Formula; Symmetry; System; expt.; Functional; Remark; Result
TlAu₃O₆; C2/m, no. 12; 2D slab, 1 ML; -; rVV10; -; cleavage energy 0.59 J/m^2
NbOBr₃; P4̄2₁m, no. 113; neutral Nb-site vacancy, 40 atoms/cell; -; HSE06+D3(BJ); -; "computed max. energy gap near EF 1.750 eV; computed energy of the lowest unoccupied state relative to the highest occupied state 1.750 eV; net magnetic moment of the simulation cell (spin only) 1 Bohr magnetons; largest local spin magnetic moment μ_spin 0.426 Bohr magnetons"
Hf₆Zr₂N; Fm3̄m, no. 225; neutral Hf-site vacancy, 36 atoms/cell; -; rev-vdW-DF2; -; density of states within about 0.4 eV of the Fermi energy 1.048 states/eV per atom
Cs₂TlVSe₄; I4̄2m, no. 121; -; -; PET-OMAD-S+D3(BJ) (machine-learned potential); -; frequency of the lowest Γ-point optical mode (negative values denote imaginary frequencies) 31.78 1/cm
Ti2FeIr2PdGa2; P-4m2; -; -; GGA-PBEsol; -; density of states within about 0.4 eV of the Fermi energy 0.415 states/eV per atom
corundum-type Ga₂O₃; -; -; Ga2O3 (C2/m): formation enthalpy -1080 kJ/mol (298 K); DFT-LDA; doubtful: it includes the strain energy of another functional's geometry; enthalpy of formation -2.19 eV atom⁻¹
Ba₄Sr₄Ca₅; I4/m, no. 87; -; -; vdW-DF2; doubtful: it includes the strain energy of another functional's geometry; enthalpy of formation 0.04 eV atom⁻¹
(010)-oriented GdO₂ surface; C2/m, no. 12; 3.9 Å thick film; -; HSE06 hybrid DFT; doubtful: it includes the strain energy of another functional's geometry; surface energy per unit area 1.10 J/m^2
Hf₃IrAu₂Al₃; P6̄2m, no. 189; -; -; GGA-PBEsol; -; volume 17.5 Å^3/atom
(101)-oriented Ti₅Sb₃ surface; I4/mcm, no. 140; 12.0 Å thick film; -; HSE06 hybrid DFT; -; density of states within about 0.2 eV of the Fermi energy 0.529 states/eV per atom
Ca8Sb5P; I-4; neutral Sb interstitial, 28-atom cell, from the pure elements; -; r2SCAN meta-GGA; -; defect formation energy 0.40 eV
TiSe₂; R3̄m, no. 166; 2D slab, N = 3 layers; -; HSE06+D3(BJ); -; electron work function 5.31 eV
La₂Pt₃GaSi₄; C222, no. 21; substitutional Lu on the La site, substituted fraction x = 1/6; -; SG4; -; density of states within about 0.4 eV of the Fermi energy 0.327 states/eV per atom
NbAuAl; P6̄m2, no. 187; substitutional Ge on the Al site, substituted fraction x = 1/12; -; r2SCAN meta-GGA; -; density of states within about 0.4 eV of the Fermi energy 0.590 states/eV per atom
Ti3Br2Cl4; P1; -; -; DFT-LDA; doubtful: it includes the strain energy of another functional's geometry; ΔE_mix vs. R3m TiCl₂ and R3m TiBr₂ 2.873 meV per atom
MgAg₂SnSe₄; I4̄, no. 82; substitutional Ga on the Sn site, substituted fraction x = 1/4; -; r2SCAN meta-GGA; -; "a 6.088 Å; c 11.63 Å; mean dopant-site bond length (CN = 4) 2.415 Å; relative variation of the volume per atom -1.733 %"
CaLa₂O₂; I4/mmm, no. 139; -; -; SCAN+rVV10; -; density of states within about 0.2 eV of the Fermi energy 0.819 states/eV per atom
Ca5RhPd4; P4/mmm; (110) surface, 5.0 Å film; -; r2SCAN meta-GGA; -; "mean NN distance 2.788 Å; vertical distance between the film's topmost and bottommost nuclei 3.079 Å; shortest nearest-neighbor distance 2.676 Å"
(010)-oriented MnFe₃Co surface; Cmmm, no. 65; 9.9 Å thick film; -; HISS; -; magnetic moment 2.79 μ_B/atom
Co₂Al₃; I4/mmm, no. 139; -; -; r2SCAN meta-GGA; -; frequency of the lowest Γ-point optical mode (negative values denote imaginary frequencies) 181.4 1/cm
CdZnSe2; Pmn21; (100) surface, 4.1 Å film; -; optPBE-vdW; -; surface energy per unit area 0.32 J/m^2
ordered Mg₀.₄Zn₀.₂Cd₀.₄O; Cm, no. 8; -; -; SevenNet-0 (machine-learned potential); -; volume 14.1 Å^3/atom
LaRu2GeP; I4mm; (100) surface, 4.1 Å film; -; DFT-LDA; doubtful; density of states within about 0.2 eV of the Fermi energy 0.862 states/eV per atom
Mg2Hg2SeTe3; Pm; -; -; WC; -; computed bandgap energy 0.54 eV